## monoclinic NbMo2WS3Se5 (Pm, no. 6)
r²SCAN+rVV10 results
remark: doubtful: it includes the strain energy of another functional's geometry
energy of mixing from NbW3S3Se5 and NbMo3S3Se5 in the Pm structure: -3.028 meV/atom